1. β-Si₃N₄(0001) slab carrying 6.0 OH and 6.0 NH surface groups per nm², reaction O-H* + HfCp(OMe)3 → O-Hf(C5H5)(OMe)2* + MeOH (HfCp(OMe)3 = (cyclopentadienyl)trimethoxohafnium), 1.50 nm² of surface per supercell: optB88-vdW//r²SCAN+rVV10 (remark: r2SCAN+rVV10 missed its lab check on barriers; the slab has a lower form) activation barrier (from the adsorbed state) 0.30 eV, transition-state energy (relative to the separated reactants) -1.04 eV
2. a-HfAl₂O₅, reaction Al-O + NH3 → Al-NH2 + H-O of one molecule with one Al-O bond, one representative bond, d(Al–O) = 1.82 Å, forming ∠Al–O–Al = 98° and 132°, attacked Al bound to 5 O, leaving O to 3 Al: r²SCAN on r²SCAN+rVV10 geometries (remark: barely checked against measurements; a learned potential made the glass; other bonds change too; probably about 0.2 eV too low, to judge by coupled cluster on molecules; the search is unsure in glasses with a metal; includes the molecule's move from another atom, where it may react more easily; the attacked bond doesn't fully break) activation barrier (from the molecule's lowest state beside the bond) 1.55 eV
3. Ge(100)-(2×1)-H with singly H-terminated dimer atoms, reaction Ge-H* + Hf(NMe2)4 → Ge-Hf(NMe2)3* + HNMe2 (ligand exchange on a hydrogen-ended surface), slab model with a 1.28 nm² lateral cell: rev-vdW-DF2//r²SCAN+rVV10 (remark: not checked against measurements) activation barrier (from the adsorbed state) 0.22 eV, transition-state energy (relative to the separated reactants) -0.39 eV, reverse barrier (from the adsorbed products) 0.41 eV, overall barrier (largest rise from any state to a later one, desorption included) 0.34 eV
4. Si(100)-(2×1), with one Cl on each dimer atom, etch step (*Si)SiCl3 + *Si-Cl → *Si-*Si + SiCl4(g), where the two that stay were already bonded before the step (SiCl4 leaving, with a neighbour's Cl; once the site has reacted with 2 HCl), 1.18 nm² cell: r²SCAN+rVV10 (remark: this method missed its lab check on barriers; includes the strain of a crowded layer) activation barrier 1.52 eV, reverse barrier (from the adsorbed products) 0.76 eV
5. Cu₂O(100) with a bridging OH density of 5.6 nm⁻², as a model of the native oxide on Cu, reaction Ta(NMe2)5 → Ta(NMe2)4* + NMe2* (with further changes of bonds; Ta(NMe2)5 = pentakis(dimethylamido)tantalum), 1.43 nm² of surface per supercell: optB88-vdW//r²SCAN+rVV10 (remark: r2SCAN+rVV10 missed its lab check on barriers; the saddle may be that of another motion) activation barrier (from the adsorbed state) 0.59 eV, transition-state energy (relative to the separated reactants) -0.63 eV
6. model native oxide of W: a-WO₃, 4.1 OH nm⁻², reaction Mo(C6H6)2 → C12H11Mo* + H* (by C-H scission), 1.46 nm² of surface per supercell: HSE06-D3(BJ)//r²SCAN+rVV10 (remark: r2SCAN+rVV10 missed its lab check on barriers; a higher saddle may lie on the way; a lower path may exist; an electron probably moves on adsorption; its electronic state is in doubt; may be too low, as electrons probably enter the slab's coarsely sampled conduction band; one patch of a glass that a learned potential made; the adsorbed molecule is an ion; the path was followed in a higher electronic state) activation barrier (from the adsorbed state) 1.74 eV
7. bare W(110), reaction EtSH → SEt* + H* (dissociative adsorption), 1.13 nm² cell: r²SCAN+rVV10 (remark: this method missed its lab check on barriers) activation barrier (from the adsorbed state) 0.19 eV, transition-state energy (relative to the separated reactants) -1.82 eV, reverse barrier 1.87 eV
8. bare TiN(100) surface, reaction MoF6 → MoF6* (between the inhibitors) at a full inhibitor layer of butanal (bound by butanal → C4H7O* + ½ H2; 5.6 per nm²), 1.78 nm² of surface per supercell: optB88-vdW//r²SCAN+rVV10 (remark: not checked against measurements; the adsorbed precursor is ionized, so this holds only at about one per cell; the top may be a constrained point on the way into the layer) activation barrier (from the adsorbed state) 0.70 eV
9. hydroxylated α-cristobalite SiO₂(101) with 4.9 single silanols per nm², reaction O-H* + SiH2I2 → O-SiH2I* + HI (first ligand exchange), slab model with a 1.63 nm² lateral cell: r²SCAN+rVV10 (remark: this method missed its lab check on barriers) activation barrier (from the adsorbed state) 0.65 eV, transition-state energy (relative to the separated reactants) 0.16 eV, reverse barrier (from the adsorbed products) 0.79 eV, overall barrier (largest rise from any state to a later one, desorption included) 0.65 eV
10. hydroxylated monoclinic ZrO₂(-111) facet bearing 4.5 bridging OH groups per square nanometer, reaction Hacac → acac* + H* (by O-H scission; Hacac = acetylacetone (enol)), 1.33 nm² of surface per supercell: HSE06-D3(BJ)//r²SCAN+rVV10 (remark: r2SCAN+rVV10 missed its lab check on barriers; a lower path may exist) activation barrier (from the adsorbed state) 0.11 eV, transition-state energy (relative to the separated reactants) -1.14 eV
11. bare Mo(110), reaction Si(nPr)(OMe)3 → SiC5H13O2* + CH2O* + H* (in which further bonds part too; Si(nPr)(OMe)3 = trimethoxy(propyl)silane), 1.12 nm² cell: r²SCAN+rVV10 (remark: this method missed its lab check on barriers; the adsorbed molecule has a nearly broken bond) activation barrier (from the adsorbed state) 0.44 eV
12. otherwise H-covered Si(110), reaction Si2H6(g) → Si2H5* + H* (dissociative adsorption; Si2H5 goes to the Ge atom and H to the Si atom) at two bonded surface atoms (bare Si and bare Ge), 1.25 nm² cell: rev-vdW-DF2//r²SCAN+rVV10 (remark: r2SCAN+rVV10 missed its lab check on barriers) activation barrier (from the adsorbed state) 0.43 eV, transition-state energy (relative to the separated reactants) 0.00 eV, reverse barrier 1.85 eV, overall barrier (largest rise from any state to a later one) 0.43 eV